r2SCAN run on Al2VTa in P4/mmm finished: Fermi-level density of states = 0.39 per eV per atom
r²SCAN+rVV10 run on RaCuCmSe3 in Cmcm finished: V/N = 27.1 Å3/atom